DFT results

r2SCAN+rVV10 run on Tl2SiTe3 in P-1 finished: calculated VBM–CBM gap = 0.90 eV
r²SCAN run on ordered Hf0.75Ti0.25Ru in Im-3m finished: mass density = 12.59 g/cm3, energy above the lowest-energy combination of other phases = 29 meV per atom, cohesion energy = 6.95 eV per atom, density of states at the Fermi level = 0.20 per eV per atom
r²SCAN run on Ru8PaNaP24 in Pm-3 finished: V/N = 15.3 Å³ per atom
r²SCAN run on BiNaSiS4 in P4/nnc finished: ΔE_f = -0.76 eV per atom
r²SCAN run on Nb4Ta2Ca3O12 in Pmc21 finished: V/N = 12.6 Å³ per atom
r2SCAN, with independent particles run on Ir3Os3SrBa2B6 in Cmme finished: k_film(248 nm) = 1.53, Re(ñ) of the film at 248 nm = 2.61
Boltzmann equation in r2SCAN+U run on FeCrO3 in R3c, temperature: 300 finished: mean relative phonon linewidth at 300 K (BTE, r2SCAN+U) = 1.05 %, off-diagonal share of the phonon thermal conductivity at 300 K in an r2SCAN+U BTE calculation = 1.42 %
r²SCAN run on mercury indium selenide in I-42m finished: net magnetization = 0.00 μB per atom
HSEsol run on CaMgMn2O4 in Pmn21 finished: calculated direct gap E_g^dir = 3.01 eV, mass density = 3.70 g/cm3, energy above the lowest-energy combination of other phases = 77 meV per atom
r²SCAN run on NaTlAl2C4N8 in P21212 finished: G = 36 GPa, elastic modulus (E) = 95 GPa
r2SCAN+U run on CoNi2CsO6(001) in Cmcm, nonmagnetic calculation finished: surface energy = 0.35 J/m²
r²SCAN run on Ni2TiSc in Fm-3m finished: K_0 = 136 GPa